| Formula | Case | Theory | Remark | Oxygen 1s ionisation energy referred to the adsorbate-free surface's vacuum level after calibration against a single measured line [eV] | ΔBE(O 1s) vs. the substrate peak [eV] |
|---|---|---|---|---|---|
| amorphous SiO₂ with 4.1 OH groups/nm² | surface O atom (bonded to Si, and to Hf of the adsorbate; 0.5 Å below the adsorbate-free surface's top heavy atom; one of 2 alike) beside the adsorbed product of the step O-H* + O-HfI3* → (O)2HfI2* + HI (earlier: HfI4 binds at O-H and loses I as HI), surface coverage 0.69 nm⁻² | HSE06 ΔSCF on r2SCAN+rVV10 geometries | its lab check passed, but had no case like this; one small patch, and a learned potential made the glass; the surface is metastable, as it has a lower form; the product may have lower forms | 537.46 | -0.71 |
| hydroxylated m-HfO₂(1̄11) with terminal and bridging OH coverages of 2.3 and 2.3 nm⁻² | O atom (in C9H21HfO3; bonded to C and Hf) of the adsorbed product of the step O-H* + Hf(OiPr)4 → O-Hf(OiPr)3* + iPrOH, surface coverage 0.76 nm⁻² | PBEsol ΔSCF on r2SCAN+rVV10 geometries | its lab check passed, but had no case like this; the product may have lower forms | 536.49 | 1.14 |
| hydroxylated α-Al2O3(0001), with 15.3 bridging OH per nm² | O atom (in CH3O3S; bonded to S; accepting 2 H bonds from O; one of 2 alike) of the adsorbed product of the step OH* + MeSO3H → O3SMe* + H2O, coverage 0.73 per nm² | HSE06 ΔSCF on r2SCAN+rVV10 geometries | its lab check passed, but had no case like this; the product may have lower forms | 536.22 | 2.07 |